DFT results

1. IrCuAl4 (I422), (100) surface, 6.0 Å film: DFT-r2SCAN (remark: doubtful) density of states within about 0.2 eV of the Fermi level 0.318 states/eV per atom
2. WMo2 intermetallic (No. 69), (001) surface, slab thickness = 6.7 Å: LDA (VWN) density of states within about 0.2 eV of the Fermi level 0.975 states/eV per atom